Simulation summary

- Cu₂Sb₂O₂SSe (space group P4mm): r²SCAN+D3(BJ) calculated E_g 0.37 eV
- YAgCuSn (space group F4̄3m), on the lattice of YAgCuPb: HSE06 hybrid DFT calculated E_g 0.00 eV
- K₂TeBrCl₅ (space group I4mm), +1.2% uniaxial strain along [100]: DFT (PBEsol) calculated E_g 2.16 eV
- FeZr2Ga2 (space group P4/mbm), on the lattice of FeTi2Ga2: r2SCAN meta-GGA calculated E_g 0.00 eV
- BaPb₃S₄ (space group P4/mmm): r2SCAN meta-GGA calculated E_g 1.24 eV
- Ba2GaSnP (space group P21/m): HSE06 hybrid DFT calculated E_g 0.30 eV
- V₆MnCo (space group Cmmm), at 7.5 GPa: HISS calculated E_g 0.00 eV
- NaBaLaBr₆ (space group P3), -1% biaxial strain in the (0001) plane: HSE06 hybrid DFT calculated E_g 5.23 eV